First-principles data

* spinel Ni₂GeO₄, -0.75% biaxial strain in the (001) plane: mBJ mean electron mass 0.43 m_e
* cubic Cs₂AgBiF₆ (Fm-3m): GGA-PBEsol mean electron mass 0.69 m_e
* orthorhombic Ti₂N₂O (Cmc2₁): GGA-PBE mean electron mass 0.94 m_e
* PtSe2, sheet: GGA-PBEsol mean electron mass 0.28 m_e
* B3 MgTe: LDA (VWN) mean electron mass 0.16 m_e
* rhombohedral AgAu₃O₂ (R-3m), +1.5% biaxial strain in the (0001) plane: GGA-PBEsol (remark: doubtful) mean electron mass 0.82 m_e
* GeSc2Se2Te2 (Imm2), -3.6% uniaxial strain along [001]: RPBE mean electron mass 0.46 m_e
* trigonal Ti₃GeO₈ (P3m1): GFN1-xTB (tight binding) (remark: doubtful) mean electron mass 2.20 m_e
* monoclinic MgCdSn₂O₄ (Pm): mBJ mean electron mass 0.52 m_e
* CdCoF4 (Cmmm): mBJ mean electron mass 0.62 m_e
* rhombohedral Na₂TaNbO₆ (R3), +2% biaxial strain in the (0001) plane, other dimensions held: r²SCAN mean electron mass 0.78 m_e
* tetragonal MgLa₂GeO₆ (P4/mmm): LAK mean electron mass 0.55 m_e
* monoclinic Cs₃Bi₇Se₁₂ (Cm), -1% uniaxial strain along [100]: GGA-PBE mean electron mass 0.21 m_e
* paraelectric LiNbO3 (R-3c): optB88-vdW mean electron mass 0.57 m_e
* tetragonal BaO₂, +2% uniaxial strain along [100], other dimensions held: WC mean electron mass 0.55 m_e
* orthorhombic Ga₂AlSbAs₂ (Imm2): BLYP+D3 (remark: doubtful: the gap is so narrow that the bands may be inverted) mean electron mass 0.02 m_e
* orthorhombic HfSi₂O₆ (C222): rSCAN mean electron mass 0.56 m_e
* monoclinic Mo₄SSe₇ (Cm), +0.8% biaxial strain in the (100) plane: LDA (remark: doubtful) mean electron mass 0.56 m_e
* monoclinic HfSn₂SiO₈ (P2/m): optB88-vdW mean electron mass 0.29 m_e
* BaPbHf2O6 (P4/mmm): GGA-PBEsol (remark: doubtful) mean electron mass 0.83 m_e
* SiO2 (P6222), +2% uniaxial strain along [0001], other dimensions held: GGA-PBEsol mean electron mass 0.52 m_e; vs experimental value: SiO2 (amorphous): electron mass 0.5 m_e (film, tunnelling effective mass, thermally grown thin oxide, Fowler-Nordheim tunnelling)
* rhombohedral CsNaF₂ (R-3m): LDA mean electron mass 0.62 m_e
* orthorhombic Ta₃VS₁₀ (Amm2): r²SCAN (remark: doubtful) mean electron mass 2.14 m_e
* Li2NiZrO4 (C2/m), -0.8% uniaxial strain along [010]: GGA-PBE (remark: doubtful) mean electron mass 2.49 m_e